According to HSE06 (relaxed in HSE06), interstitial Cl in amorphous InGaZnO4 of low density (4.75 g/cm³) (at a site where it rests at charge -1 as a chloride ion, with Cl bonded to Zn at 2.60 Å, In at 2.65 Å, Fermi level at the conduction band minimum, against ½Cl2) (remark: a learned potential made the glass; not checked against measurements; one site in one model) has a charged-state formation energy (q = -1) of -1.38 eV.

According to r2SCAN+rVV10, Cu adatom on freestanding monolayer 1T-PtSe2 (remark: not checked against measurements) has a neutral defect formation energy referenced to fcc Cu of 1.90 eV.

According to a collision-limit estimate on r2SCAN-D4//PBE0-D3(BJ), the gas-phase reaction Ag(tfac) → Ag + tfac (tfac: trifluoroacetylacetonato) (remark: not checked against measurements) has a maximum possible log10 k∞ at 200 °C, k∞ in s⁻¹ of -10.6, a maximum possible log10 k∞ at 300 °C, k∞ in s⁻¹ of -5.8 and a maximum possible log10 k∞ at 400 °C, k∞ in s⁻¹ of -2.4.

According to HSE06-D3(BJ)//r2SCAN+rVV10, the reaction WF6 → WF5* + F* at a full inhibitor layer of bis(dimethylamino)dimethylsilane (bound by SiMe2(NMe2)2 + H* → SiC4H12N* + C2H7N; 1.8 per nm²) on a-Al2O3 with an OH site density of 7.2 sites/nm² (1.11 nm² periodic slab model) (remark: not checked against measurements; from a constrained structure, not a true saddle; one patch of a glass that a learned potential made; other bonds change too; the slab has a lower form; the top may be a constrained point on the way into the layer) has a ΔE‡ relative to the separated reactants of -0.20 eV and a ΔE_TS = E_TS(with inhibitor) − E_TS(without inhibitor), best site on each surface of 1.30 eV.

At the B2GP-PLYP-D3(BJ)//ωB97X-D3(BJ) level, gas-phase SiCl3(NH3) fragmentation yielding SiCl3 and NH3 (remark: not checked against measurements) shows a bond dissociation energy at 0 K of 0.29 eV.

At the unimolecular rate theory on ωB97M(2)//PBE0-D3(BJ) level, gaseous Hdmap (10 Pa in 100 Pa of N2, Hdmap: 1-dimethylamino-2-propanol) (remark: the same calculation in ωB97M-V missed its lab check on main-group rates; faster routes may be missing) shows a log10 of an upper bound on the summed rates of all one-step unimolecular decomposition channels in s⁻¹ at 100 °C of -25.5, a log10 of an upper bound on the summed rates of all one-step unimolecular decomposition channels in s⁻¹ at 200 °C of -16.2, a log10 of an upper bound on the summed rates of all one-step unimolecular decomposition channels in s⁻¹ at 300 °C of -9.8, a log10 of an upper bound on the summed rates of all one-step unimolecular decomposition channels in s⁻¹ at 400 °C of -5.2 and a temperature at which the upper bound on the total single-step unimolecular decomposition rate constant reaches 0.01 s⁻¹ of 495 °C.

According to r2SCAN+rVV10, an inhibitor layer of acetone (bound by acetone → C3H5O* + ½ H2) on bare Mo(110) (1.54 nm² cell) (remark: this method missed its lab check on layers' densities and losses) has a saturation uptake per unit area, until sites run out or further molecules gain over 1.8 eV less than the first of 4.6 molecules per nm².

At the HSE06-D3(BJ)//r2SCAN+rVV10 level, the etch step CH3F(g) → CH3 (on 1 O) + F (on 1 Hf) (CH3F breaking its C-F bond) on clean (-111) facet of m-HfO2 (in-plane supercell area: 1.31 nm2) (remark: not checked against measurements) shows a ΔE_ads before reaction (negative if bound) of -0.70 eV and a reaction energy relative to the separated reactants of -2.03 eV.

At the RPBE//r2SCAN+rVV10 level, the reaction Zr(CF3COO)3* + F* → Zr vacancy + ZrF(CF3COO)3(g) at a top Zr atom (originally bonded to 6 F) on β-ZrF4(100) slab (in-plane supercell area: 1.54 nm2) (remark: not checked against measurements) shows an energy cost of releasing the etch product from the surface into the gas phase of -0.05 eV.

At the rev-vdW-DF2 level, SiH2(CH3)2* on Cu(111) shows a minimum bond length from adsorbed-species silicon to surface copper of 2.52 Å, a minimum bond length from adsorbed-species hydrogen to surface copper of 1.64 Å, a C–Si bond distance in the adsorbate of 1.88 Å and a Si–H bond distance in the adsorbate of 1.63 Å.

At the rev-vdW-DF2 level, an atomic nitrogen overlayer on the silicon-terminated (021) face of C49-TiSi2 (unit cell with a < c < b) (periodic surface cell of 1.36 square nanometres) (remark: the surface itself rearranges; lies above a mixture of thinner and denser layers in rev-vdW-DF2; may be far too high, as forms that rebuild the surface were set aside) shows a work function Φ at 11.8 nm⁻² of 4.77 eV, an average net Bader charge on each adsorbate at 11.8 nm^-2 of -2.01 e, a work function Φ at 14.7 nm⁻² of 5.13 eV and an average net Bader charge on each adsorbate at 14.7 nm^-2 of -1.98 e.

According to r2SCAN+rVV10, bare wurtzite ZnO(10-10) (remark: a thin slab's edges, which may be those of its other face) has a valence band maximum relative to the vacuum level of -5.91 eV and a conduction band minimum relative to the vacuum level of -4.65 eV.

According to r2SCAN on HSE06 geometries, a vacancy on the nitrogen sublattice complexed with a silicon-on-nitrogen antisite defect in beta-silicon nitride (charge +1, spin 1/2, on the N site with 3 Si at a mean 1.73 Å and the N site with 3 Si at a mean 1.74 Å, about C1 symmetry, nucleus: N with 3 Si at 1.74 to 1.79 Å, 4.32 Å from the atom with the most spin) (remark: in a test radical the isotropic part was over 25% off the all-electron value) has an a_iso(¹⁴N) of 22.3 MHz and a ¹⁴N anisotropic hyperfine constant b (A∥ = a + 2b) of 2.16 MHz.

According to ωB97X-D3(BJ), gaseous AsH2(OEt) (name: ethoxyarsine) has a central atom–ligand distance d(As–H) of 1.531 Å, an internuclear separation R(As–O) of 1.781 Å, a H–As–H angle of 91 degrees and a hydrogen–arsenic–oxygen angle of 98 degrees.

At the PBEsol on r2SCAN+rVV10 geometries level, a slab model of the monoclinic ZrO2 (010) surface (P21/c, free-standing, 6 cation layers) (H2O coverage of 1 per 27 Å² on each side) (remark: not checked against measurements; sensitive to the arrangement of H) shows an absolute difference in E_vac between the top and bottom surfaces of 0.26 eV.

According to r2SCAN+rVV10, SiHMe3 adsorbed on Ir(111), with a quarter layer of O in fcc hollows (2×2) (coverage 0.98 per nm², reacted: split into SiC3H9 (on O) and H (on O), 1 Si-H bond opened) (remark: not checked against measurements; other products may be lower) has a reaction energy for chemisorption from the gas, with reaction at the surface (negative = exothermic) of -2.49 eV.

According to DFT (PBEsol), the band of the rock of CH3 bonded to N (the 2nd highest in wavenumber of 3 such; 2 modes per cell) at the reacting site before the step O-Hf(C5H5)(NMe2)2* → O-HfH(C5H5)(NMe2)* + MeN=CH2 (earlier: HfCp(NMe2)3 binds at O-H and loses NMe2 as HNMe2) on α-cristobalite SiO2(101) with a single-silanol density of 4.9 nm⁻² (slab model with a cell area of 1.6 nm²) (remark: such values missed their lab check in r2SCAN+rVV10) has an intensity-weighted centroid of the harmonic frequencies of 1086 cm^-1.

According to HSE06 (relaxed in HSE06), the nitrogen-on-oxygen substitutional defect in amorphous indium-gallium-zinc oxide (In:Ga:Zn molar ratio of 1:1:2) (E_F = E_C, relative to ½N2 and ½O2, O site with neighbors Zn (1.94 Å), Zn (2.00 Å), In (2.12 Å) and Ga (2.14 Å) in the pristine host) (remark: a learned potential made the glass; not checked against measurements, and a related check on crystals missed; one site in one model) has a charged-state formation energy (q = +1) of 6.07 eV, a charged-state formation energy (q = 0) of 4.70 eV and a charged-state formation energy (q = -1) of 3.36 eV.

According to rev-vdW-DF2, the reaction RhCp(CO)* → Rh(CO)* + (Cp)* on Si-terminated MnP-type RhSi(011) (axes b < a < c) (remark: this method puts whole depositions too far uphill) has a reaction energy at infinite separation of the adsorbed species of 0.29 eV.

According to HSE06 hybrid DFT, a tantalum substitutional in silicon has a closest tantalum–silicon distance, charge state +1 of 2.46 Å, an off-centre displacement of the Ta atom at charge +1 of 0.82 Å, a closest tantalum–silicon distance, charge state 0 of 2.48 Å, an off-centre displacement of the Ta atom at charge 0 of 0.18 Å, a closest tantalum–silicon distance, charge state -1 of 2.46 Å and an off-centre displacement of the Ta atom at charge -1 of 0.07 Å.

According to HSE06 + transition-state theory with a kT/h prefactor, regular Si-Si bonding site near the interface of Si(001) with SiO2 (0.2 Å into the amorphous SiO2 from interface 2, total charge 0, reaction: Si-Si + NH3 → Si-NH2 + H-Si) (remark: one path at one site in one model; the bonds that change differ from those named; not checked against measurements) has a decadic logarithm of the forward rate constant in 1/s, corrected for zero-point energy, at 125 °C of -23.8, a decadic logarithm of the forward rate constant in 1/s, corrected for zero-point energy, at 400 °C of -8.6, a log10 of the reverse-reaction rate per second with zero-point vibrational energy correction, 125 °C of 2.6 and a log10 of the reverse-reaction rate per second with zero-point vibrational energy correction, 400 °C of 7.1.

At the transition-state theory on rev-vdW-DF2//r2SCAN+rVV10 level, the reaction O-H* + Ti(NMe2)4 → O-Ti(NMe2)3* + HNMe2 (Ti(NMe2)4 = tetrakis(dimethylamido)titanium) at a full inhibitor layer of bis(dimethylamino)dimethylsilane (bound by SiMe2(NMe2)2 + H* → SiC4H12N* + C2H7N; 2.0 per nm²) on amorphous TiO2 with 4.1 OH per nm² (1.46 nm² cell, gas at 10 Pa) (remark: not checked against measurements; one patch of a glass that a learned potential made; with estimated vibrations) shows a log10(r_net / s⁻¹) per site at 150 °C, competing reactions neglected of -5.1, a log10(r_net / s⁻¹) per site at 250 °C, competing reactions neglected of -5.3 and a log10(r_net / s⁻¹) per site at 350 °C, competing reactions neglected of -5.4.

According to r2SCAN meta-GGA, the Al3Sc(111)/Ti(0001) coincidence interface containing interstitial fluorine (site: most stable interstitial, area per solute: 0.87 nm², matched surface cells: 1:4, rotation: 0°, Ti strain: -1.6% and -1.6%) (remark: not checked against measurements; an idealized interface, with no sites tried inside the Ti) has an interstitial segregation energy with respect to bulk Al3Sc (negative if segregation is exothermic) of -1.46 eV.

According to r2SCAN on HSE06 geometries, a vacancy on the silicon sublattice complexed with a vacancy on the carbon sublattice in 3C-silicon carbide (3C polytype, q = +1, S = 3/2, near-C3v symmetry) (remark: such values missed their lab check; a state with opposed spins is lower; not HSE06's ground state; not corrected for spin contamination) has an electron spin dipole-dipole part of the fine-structure parameter D of 1520 MHz and a spin-spin ZFS parameter abs(E_SS) of 0.00 MHz.

At the r2SCAN meta-GGA level, polar orthorhombic (Pca21) ZrO2 with Sc on 3.12% of the cation sites and F on 1.56% of the anion sites (no applied stress, random alloy modelled by one Zr31ScO63F SQS, single-domain, axis convention: 1 the longest axis, 3 parallel to P on the fluorite-referenced branch) (remark: not checked against measurements) shows an elastic tensor component C44 of 85 GPa, an elastic tensor component C55 of 83 GPa and an elastic tensor component C66 of 119 GPa.

At the ωB97M(2)//PBE0-D3(BJ) level, the gas-phase reaction AsH2(OiPr) → AsH + iPrOH (remark: not checked against measurements; the products need a change of spin) shows a H_TS − H_reactants at 298 K, single step of 207.6 kJ mol⁻¹.

According to r2SCAN+rVV10, the reaction [C4H9O3P]H* + MoO2Cl2 → [C4H9O3P]MoOCl2(OH)* at a full inhibitor layer of butylphosphonic acid (bound by BuPO3H2 → PC4H10O3* + ½ H2; 5.6 per nm²) on bare TiN(100) surface (1.78 nm² periodic slab model) has a shorter active H-O distance in the transition state of 0.98 Å, a larger reactive H-O separation at the transition state of 1.74 Å and a reacting Mo–O bond distance at the saddle point of 2.86 Å.

At the DFT (PBEsol) level, polar orthorhombic (Pca21) ZrO2 with Ca on 3.12% of the cation sites and compensating vacancies on 1.56% of the O sites (0 GPa, Zr31CaO63 quasirandom supercell, single configuration) (remark: not checked against measurements) shows a VRH bulk modulus of 203 GPa and a G_H of 96 GPa.

According to r2SCAN-D4//ωB97X-D3(BJ), the gas-phase DEA channel SiH3OO + e⁻ → O2 + SiH3⁻ (parent molecule: silylperoxyl radical) (remark: not checked against measurements) has a 0 K thermochemical threshold energy of 0.54 eV.

According to B2GP-PLYP-D3(BJ)//ωB97X-D3(BJ), the gas-phase electron–(CF3)2CHOH collision process yielding the (CF3)2COH⁺ fragment ion, a neutral H atom and 2 free electrons (parent molecule: hexafluoroisopropanol) (remark: this method's mean absolute error is over its lab check's limit) has a 0 K thermochemical threshold energy of 12.74 eV.

According to r2SCAN meta-GGA, a self-supporting film (orientation (0001), thickness 1.08 nm) of hexagonal osmium (P6_3/mmc, No. 194) (5 ML, T = 300 K, I ∥ [1-100]) (remark: not checked against measurements) has a ballistic Landauer conductance per unit width at μ − E_F = -0.2 eV of 19.5 G₀/nm, a ballistic Landauer conductance per unit width at μ − E_F = -0.1 eV of 20.4 G₀/nm, a ballistic Landauer conductance per unit width at μ − E_F = +0.1 eV of 21.8 G₀/nm and a ballistic Landauer conductance per unit width at μ − E_F = +0.2 eV of 21.8 G₀/nm.

According to rev-vdW-DF2, the surface reaction Ni(cyclo[C(CHCH3)CHCHCHCH])(ads) → Ni(ads) + cyclo[C(CHCH3)CHCHCHCH](ads) on NiAl(110) (Al/Ni termination) (remark: this method missed its lab check; DFT didn't follow the whole path) has an activation barrier relative to the adsorbed reactant of 1.35 eV.